{"compound": "titanium", "space_group": "No. 194", "system": "solute Fe atoms", "method": "RPBE on r2SCAN geometries", "remark": "the same calculation in r2SCAN missed its lab check on differences between solutes; this route is in doubt", "equilibrium activation energy for diffusion by the vacancy mechanism, relative to its most stable site [eV]": 2.65}
{"compound": "Mo", "space_group": "Im-3m", "system": "dissolved Ir", "method": "optB86b-vdW on r2SCAN geometries", "remark": "the same calculation in r2SCAN missed its lab check on differences between solutes", "equilibrium activation energy for diffusion by the vacancy mechanism, relative to its most stable site [eV]": 3.49}
{"compound": "rhenium", "space_group": "No. 194", "system": "solute Sn atoms", "method": "optB86b-vdW on r2SCAN geometries", "remark": "the same calculation in r2SCAN missed its lab check on differences between solutes", "equilibrium activation energy for diffusion by the vacancy mechanism, relative to its most stable site [eV]": 4.73}
{"compound": "hafnium", "space_group": "No. 194", "system": "solute Pd atoms", "method": "DFT (r2SCAN)", "remark": "this method missed its lab check on differences between solutes", "equilibrium activation energy for diffusion by the vacancy mechanism, relative to its most stable site [eV]": 3.20}
{"compound": "gold", "space_group": "No. 225", "system": "solute Fe atoms", "method": "RPBE on r2SCAN geometries", "remark": "the same calculation in r2SCAN missed its lab check on differences between solutes", "equilibrium activation energy for diffusion by the vacancy mechanism, relative to its most stable site [eV]": 0.98}
{"compound": "zirconium", "space_group": "No. 194", "system": "solute Au atoms", "method": "PBEsol on r2SCAN geometries", "remark": "the same calculation in r2SCAN missed its lab check on differences between solutes", "equilibrium activation energy for diffusion by the vacancy mechanism, relative to its most stable site [eV]": 3.00}
{"compound": "Ag", "space_group": "Fm-3m", "system": "dissolved Cu", "method": "DFT (r2SCAN)", "remark": "this method missed its lab check on differences between solutes", "equilibrium activation energy for diffusion by the vacancy mechanism, relative to its most stable site [eV]": 1.44}
{"compound": "niobium metal", "space_group": "No. 229", "system": "solute Li atoms", "method": "optB86b-vdW on r2SCAN geometries", "remark": "the same calculation in r2SCAN missed its lab check on differences between solutes", "equilibrium activation energy for diffusion by the vacancy mechanism, relative to its most stable site [eV]": 3.19}
{"compound": "metallic rhodium", "space_group": "No. 225", "system": "solute Bi atoms", "method": "optB86b-vdW on r2SCAN geometries", "remark": "the same calculation in r2SCAN missed its lab check on differences between solutes", "equilibrium activation energy for diffusion by the vacancy mechanism, relative to its most stable site [eV]": 3.35}
{"compound": "tantalum metal", "space_group": "No. 229", "system": "solute Hf atoms", "method": "RPBE on r2SCAN geometries", "remark": "the same calculation in r2SCAN missed its lab check on differences between solutes", "equilibrium activation energy for diffusion by the vacancy mechanism, relative to its most stable site [eV]": 3.27}